{"compound": "gaseous [AlF3]2", "system": "name: aluminium trifluoride dimer", "method": "ωB97X-D3(BJ)", "Hirshfeld net atomic charge on each aluminum [e]": 0.72, "least positive fluorine partial atomic charge (Hirshfeld) [e]": -0.29, "most positive Hirshfeld charge on a single F atom [e]": -0.15}
{"compound": "gas-phase reaction MoO2(acac)2 → MoO(acac)2 + O", "system": "acac: acetylacetonate", "method": "CCSD(T)//PBE0-D3(BJ)", "remark": "not checked against measurements; a ground state's spin is unsure", "ΔH_298K of reaction [kJ/mol]": 529.2}
{"compound": "low-density a-InGaZnO4 model with ρ = 5.24 g·cm⁻³", "system": "O atom (neighbours Zn at 1.92 Å (which has 3 O), Ga at 1.92 Å (4 O), Zn at 1.99 Å (4 O); 2.44 Å from the defect) at an O vacancy holding one H (charge +1; as H on metal; the missing O was bonded to 2 Ga and 1 Zn; nearest metals Ga at 1.8 Å, Ga at 2.1 Å, Zn at 2.7 Å, In at 3.6 Å and In at 3.9 Å)", "method": "LAK ΔSCF on r2SCAN geometries", "remark": "not checked against measurements; a learned potential made the glass; without the cell's charged background, about 0.2 eV higher per unit of positive charge", "O 1s XPS binding energy shift vs. the mean over O atoms in the defect-free film [eV]": 0.22}
{"compound": "aminated monoclinic HfO2(001) with 3.8 nm⁻² of bridging NH2 and 3.8 nm⁻² of bridging OH", "system": "etch step *Hf + *NH2 + HCl(g) + H2O(g) → *Hf-Cl + H2O(g) + NH3(g) (HCl turning NH2 into NH3, with H2O as the proton's relay), periodic surface cell, 1.06 nm² in area", "method": "rev-vdW-DF2//r2SCAN+rVV10", "remark": "not checked against measurements; a barrierless path may exist; a lower path may exist; the barrier may be largely the molecule's release from another site; the surface is metastable, as it has a lower form", "barrier height measured from the adsorbed state [eV]": 0.41, "TS energy relative to separated reactants [eV]": -0.58, "activation energy of the reverse reaction, measured from the adsorbed products [eV]": 1.04}
{"compound": "the reaction CHCO* → CH* + CO* on W(110)", "method": "harmonic transition-state theory on optB88-vdW//rev-vdW-DF2", "remark": "the same calculation in rev-vdW-DF2 missed its lab check on barriers", "log10 of the forward rate constant in s⁻¹ at 200 °C": 5.0, "log10 of the forward rate constant in s⁻¹ at 300 °C": 6.4, "log10 of the forward rate constant in s⁻¹ at 400 °C": 7.5, "log10 of the reverse rate coefficient in s⁻¹ per surface site at 300 °C, for unit coverages of the reacting species": 2.5}
{"compound": "gas-phase dissociation BCl3(NCMe)⁺ → BCl2(NCMe) + Cl⁺", "system": "NCMe: acetonitrile", "method": "ωB97M-V//ωB97X-D3(BJ)", "remark": "not checked against measurements", "0 K dissociation energy [eV]": 7.11}
{"compound": "pristine wurtzite ZnO(10-10)", "system": "ligand transfer O* + NbCl5 → O-NbCl4* + Cl*, which hands Cl to a top Zn atom (originally bonded to 3 O), periodic surface cell, 1.34 nm² in area", "method": "r2SCAN+rVV10", "zero-point correction to the activation barrier from the adsorbed state [eV]": -0.01, "ZPE correction to the transition-state energy (vs. separated reactants) [eV]": 0.02, "zero-point energy change upon adsorption prior to reaction [eV]": 0.03, "ZPE correction to the reaction energy (separated reactants → product) [eV]": 0.02}
{"compound": "gold (Au)", "space_group": "Fm-3m, No. 225", "system": "isolated 0.73 nm thick (110) slab, thickness of 5 atomic planes", "method": "RPBE on rescaled r2SCAN geometries", "remark": "this method missed its lab check on elements' work functions", "Φ [eV]": 4.83}
{"compound": "isolated neutral Y–Ba atom pair", "system": "screened-to-unscreened ratio of the internuclear potential, for the lowest state found", "method": "scalar-relativistic r2SCAN", "remark": "not checked against measurements", "screening function φ(0.35 Å)": 0.0931, "screening function φ(0.4 Å)": 0.0729, "screening function φ(0.45 Å)": 0.0589, "screening function φ(0.5 Å)": 0.0486, "screening function φ(0.6 Å)": 0.0336, "screening function φ(0.7 Å)": 0.0230}
{"compound": "gaseous Zr(NCO)4", "system": "name: tetrakis(isocyanato)zirconium", "method": "ωB97M-V//ωB97X-D3(BJ)", "Zr 4d AO contribution to the excess-electron MO (optimized anion) [%]": 71, "Zr 5s AO contribution to the excess-electron MO (optimized anion) [%]": 9, "C 2p AO contribution to the excess-electron MO (optimized anion) [%]": 8, "O 2p AO contribution to the excess-electron MO (optimized anion) [%]": 5, "RMS radius of the excess-electron orbital in the relaxed anion [Å]": 1.9}
{"compound": "face-centered cubic elemental rhodium", "system": "Zr substitutional (Zr(Rh))", "method": "DFT-PBEsol", "remark": "this method missed its lab check", "principal value of the isotropic elastic dipole tensor, P (positive = expansive) [eV]": 11.0}
{"compound": "elemental ruthenium (Ru)", "space_group": "P6_3/mmc, No. 194", "system": "F(i) diffusion, fastest direction: [001]", "method": "RPBE + harmonic transition-state theory on rescaled r2SCAN geometries and vibrations", "remark": "not checked against measurements; most of the impurity would be trapped at vacancies, so a measured diffusivity would be lower; reaching this path from the most stable site may cost more", "log₁₀[D(100 °C)/(m² s⁻¹)]": -12.9, "log₁₀[D(400 °C)/(m² s⁻¹)]": -10.1, "log₁₀[D(800 °C)/(m² s⁻¹)]": -8.8, "apparent activation energy of the diffusion coefficient at 400 °C [eV]": 0.46, "common logarithm of the diffusion frequency factor D₀ in m²/s at 400 °C": -6.7}